Simulation summary

HSE06 gives CoVSe2 (space group P-4m2) a calculated band gap of 0.00 eV.

r2SCAN predicts that cubic HgAuMgSc (space group F-43m, cubic) has a cell volume per atom of 19.4 Å³ per atom.